Simulation summary

crystal  space group  method  formation energy per atom [eV per atom]
Li3U2PuS6  C2/m  r2SCAN meta-GGA  -1.79
AgMnIn4S8  R3m  r2SCAN meta-GGA  -0.73
Na3DyCl6  P21/c  r2SCAN+rVV10  -2.37
TiCu4ZnGa2  P4/mmm  r2SCAN meta-GGA  -0.17
Ti3Ni2Pt2As4  Pm  r2SCAN meta-GGA  -0.75
CaPdNpSe3  P21/m  r2SCAN meta-GGA  -1.58
L10 PtHg  -  r2SCAN meta-GGA  -0.01
K2Mg3S4  P2/c  r2SCAN+rVV10  -1.58
Nd6Mg23C  Fm-3m  r2SCAN meta-GGA  -0.13
C5H8NO3PS  P21/c  r2SCAN+rVV10  -0.57
La2RuPt  P4/mmm  r2SCAN meta-GGA  -0.65
Eu3Pd2  R-3  r2SCAN meta-GGA  -0.63
KNaHgS2  Cmme  r2SCAN+rVV10  -0.93
C20H15FN2O2  P-1  r2SCAN+rVV10  -0.12
HoCoC2  Amm2  r2SCAN meta-GGA  -0.41
Zr5Al2Sn  I4/mcm  r2SCAN meta-GGA  -0.47
CaYAuTe3  C2/m  r2SCAN+rVV10  -1.28
Rb3K3MnBr8  R-3m  r2SCAN+U+rVV10  -1.82
La3Rh8Bi  R3m  r2SCAN meta-GGA  -0.54
ZnTlSb  Pnma  r2SCAN+rVV10  -0.07
MnInZrF7  Cmcm  r2SCAN+U  -3.29
LiCaRhF6  P-31c  r2SCAN meta-GGA  -2.94
TiMo11  Cmmm  r2SCAN meta-GGA  -0.06
Cu2Cr3TiSe8  R-3m  r2SCAN meta-GGA  -0.82
La2AuAl7  P-4m2  r2SCAN meta-GGA  -0.52
RbSr2Cr2F11  I4/mmm  r2SCAN+U  -3.52
Hg4SiSe6  Cc  r2SCAN+rVV10  -0.32
Cs3UF6  C2/m  r2SCAN+U  -3.33
ZrTiS6  Pm  r2SCAN+rVV10  -1.28
Y5Sb2  C2/c  r2SCAN+rVV10  -0.78
La4InSn3  Pmm2  r2SCAN meta-GGA  -0.87
ScRu2Sn  Fm-3m  r2SCAN meta-GGA  -0.54